DFT results

r2SCAN+rVV10 gives the reaction GeH4(g) + Cl* → H* + GeH3Cl(g) (exchange with a surface group; the two bonds swap partners) at a surface Si atom on chlorine-terminated Si(001)-2×1 surface (2.36 nm² supercell) a transition-state interatomic distance of the H–Si bond made in the reaction of 1.58 Å, a transition-state interatomic distance of the Ge–Cl bond made in the reaction of 2.60 Å, a R(H-Ge) in the transition-state geometry, bond broken of 1.85 Å, a R(Si-Cl) in the transition-state geometry, bond broken of 2.46 Å and a minimum possible magnitude of the imaginary frequency at the saddle point of 296 1/cm.

r2SCAN+rVV10 predicts that the reaction C5H13O2Si* + H2 → C5H14O2Si + H* at a full inhibitor layer of trimethoxy(propyl)silane (bound by Si(nPr)(OMe)3 → SiC5H13O2* + CH2O* + ½ H2; 2.0 per nm²) on W (110), bare (surface cell area 1.48 nm²) (remark: the reference surface relaxed to a lower form) has a d_TS(H–Si) of the bond formed in the reaction of 1.75 Å, a H-H separation in the transition state, bond broken in the reaction of 2.07 Å, a smallest of the 3 scissile silicon–tungsten bond distances at the transition state of 2.54 Å, a longest silicon–tungsten distance in the transition state among the 3 such bonds broken in the reaction of 2.99 Å, a shorter of the two scissile oxygen–tungsten bond distances at the transition state of 2.15 Å and a longer of the two scissile O–W bond lengths in the TS geometry of 2.33 Å.

r2SCAN+rVV10 predicts that the reaction SiH2* → SiH* + H* (decomposition of an adsorbed fragment; the group's H moves to a surface Si atom that is bonded to its site) bridging neighbouring atoms of two dimers in one row (Si and Si) on otherwise uncovered Si(001)-2×1 surface, one Ge atom buried just below the reacting site (2.36 nm² supercell) has a transition-state interatomic distance of the H–Si bond made in the reaction of 1.67 Å, a R(Si-H) in the transition-state geometry, bond broken of 1.86 Å and a minimum possible magnitude of the imaginary frequency at the saddle point of 296 1/cm.

r2SCAN+rVV10 predicts that the reaction H2(g) + Cl* → H* + HCl(g) (exchange with a surface group; the two bonds swap partners) at a surface Si atom on Cl-covered pseudomorphic Si0.75Ge0.25(001)-2×1 with the in-plane lattice of Si, film strain −1.0% (2.36 nm² supercell) (remark: one random arrangement of the alloy) has a transition-state interatomic distance of the H–Si bond made in the reaction of 1.70 Å, a transition-state interatomic distance of the H–Cl bond made in the reaction of 1.76 Å, a transition-state interatomic distance of the H–H bond broken in the reaction of 0.89 Å, a R(Si-Cl) in the transition-state geometry, bond broken of 2.62 Å and a minimum possible magnitude of the imaginary frequency at the saddle point of 670 1/cm.

r2SCAN+rVV10 gives the reaction C2H5* → H* + C2H4(g) (β-hydride elimination; the group's β H atom goes to the Si atom that bore the alkyl) at two bonded surface atoms (Si-C2H5 and C-H) on otherwise H-saturated 4H-SiC(11-20) (1.07 nm² supercell) a transition-state interatomic distance of the H–Si bond made in the reaction of 1.63 Å, a R(C-H) in the transition-state geometry, bond broken of 1.29 Å, a TS bond length of the shorter of the two Si–C bonds that are cleaved of 2.63 Å, a transition-state interatomic distance of the Si–C bond broken in the reaction, larger of two values of 2.96 Å and a minimum possible magnitude of the imaginary frequency at the saddle point of 1225 1/cm.